Computed values

Within r2SCAN meta-GGA, Ti_i in diamond cubic Si (lowest-energy configuration for each charge state) is found to have a relaxation volume in charge state 0 of 5.5 Å3, a strain derivative of the formation energy in charge state 0 under tensile biaxial strain in the (001) plane of -42 meV/%, a strain sensitivity of the defect formation energy under [110] uniaxial tensile stress, signed minimum over orientations (q = 0) of -21 meV/% and a dE_f/dε for uniaxial stress ∥ [110] (ε > 0 in tension, q = 0, max. over orientations) of -19 meV/%.